Calculated properties

1. SrMnF6 (R-3m), (11-20) surface, 3.6 Å film: DFT-r2SCAN E_vac − E_VBM 8.79 eV
2. Cr2ReO6 (P4_2/mnm), (100) face, 9.0 Å thick layer: DFT-r2SCAN surface energy per unit area 1.69 J/m2
3. RhRu5Ta6 (C2/m): DFT-PBEsol average volume per atom 15.5 Å^3/atom
4. Mn2ZnO6 (P-31m): DFT-r2SCAN formation enthalpy -1.57 eV/atom
5. AlGaMg3N4 (Cc), neutral antisite Ga on the Al sublattice, 36-atom host supercell, chemical potentials taken from the elemental phases: DFT-HSE06 (remark: doubtful: it includes the strain energy of another functional's geometry) energy of formation 2.01 eV
6. Mn2VNb, (110)-oriented film, around 10 Å in thickness: DFT-HSE06 work function φ 4.68 eV
7. SnPb4SeTe4 (I4mm), (110) face, 12.7 Å thick layer: DFT-r2SCAN surface energy per unit area 0.13 J/m2
8. Mn4CrNb5 (P4/mmm): r2SCAN+rVV10 magnetization M 0.08 Bohr magnetons per atom